Calculated properties

Within diffusion Monte Carlo on cohesion (with LDA's fixed nodes), RbCaPS4 in P21/m is found to have a DMC cohesive energy of 3.85 eV/atom.
K4ZrTe4 in P42/nmc, No. 137 was studied in diffusion Monte Carlo on cohesion (with LDA's fixed nodes), where its DMC cohesive energy equals 3.35 eV/atom.
Within diffusion Monte Carlo on cohesion (with LDA's fixed nodes), Na6Be8O11 in P-1 is found to have a DMC cohesive energy of 5.054 eV/atom.
low-pressure Mg3BN3 was studied in diffusion Monte Carlo on cohesion (with LDA's fixed nodes), where its DMC cohesive energy equals 4.63 eV/atom.
strontiofluorite (SrF2) was studied in diffusion Monte Carlo on cohesion (with LDA's fixed nodes), where its DMC cohesive energy equals 5.43 eV/atom. As measured, SrF2 (Fm-3m) has a cohesive energy of 5.28 eV per atom (heats of formation).
AgI in F-43m, No. 216 was studied in diffusion Monte Carlo on cohesion (with LDA's fixed nodes), where its DMC cohesive energy equals 2.41 eV/atom. In the lab, AgI (phase not stated) shows a cohesive energy of 453.23 kJ/mol, or 2.3487 eV per atom (enthalpy of atomisation at 298.15 K).
BaSi(PO4)2 in C2/m, No. 12 was studied in diffusion Monte Carlo on cohesion (with LDA's fixed nodes), where its DMC cohesive energy equals 5.89 eV/atom.
SrCa(O2)2 in C2, No. 5 was studied in diffusion Monte Carlo on cohesion (with LDA's fixed nodes), where its DMC cohesive energy equals 4.49 eV/atom.
SbSiSe in C2/m was studied in diffusion Monte Carlo on cohesion (with LDA's fixed nodes), where its DMC cohesive energy equals 3.44 eV/atom.
Na2CN2 in C2/m, No. 12 was studied in diffusion Monte Carlo on cohesion (with LDA's fixed nodes), where its DMC cohesive energy equals 4.44 eV/atom.
anticotunnite Li2O was studied in diffusion Monte Carlo on cohesion (with LDA's fixed nodes), where its DMC cohesive energy equals 3.93 eV/atom. In the lab, Li2O (Fm-3m) shows a cohesive energy of 279 kcal/mol (298 K).
B3 MgSe was studied in diffusion Monte Carlo on cohesion (with LDA's fixed nodes), where its DMC cohesive energy equals 3.55 eV/atom. Measurements on MgSe (phase not stated) find a cohesive energy of 662 kJ/mol (heats of formation).
Within diffusion Monte Carlo on cohesion (with LDA's fixed nodes), C4P2F12 in P-1, No. 2 is found to have a DMC cohesive energy of 4.16 eV/atom.
Within diffusion Monte Carlo on cohesion (with LDA's fixed nodes), SrAl4O7 in C2/c, No. 15 is found to have a DMC cohesive energy of 6.31 eV/atom.
Within diffusion Monte Carlo on cohesion (with LDA's fixed nodes), Ca3Al2O6 in I4/mmm, No. 139 is found to have a DMC cohesive energy of 5.914 eV/atom.
Sb3O4F in P21/c, No. 14 was studied in diffusion Monte Carlo on cohesion (with LDA's fixed nodes), where its DMC cohesive energy equals 4.03 eV/atom.